Simulation summary

Task: estimate the PBE result for monoclinic ZrO2 (P21/c) (+3% biaxial strain in the (001) plane) (remark: doubtful).
Answer: electron effective mass m* 1.70 m0